When the (010) facet of orthorhombic YF3 in Pnma (10.4 Å film) is calculated with SCAN, the ionisation energy is 9.63 eV.
We ran PET-OMat-S (machine-learned potential) on a P-on-Se substitution (site 1 of 2) in trigonal SnPtS2Se2 in P3m1 (1 in 8) (remark: doubtful: it includes the strain energy of another functional's geometry) and found that its substitution energy E_sub is 1.42 eV.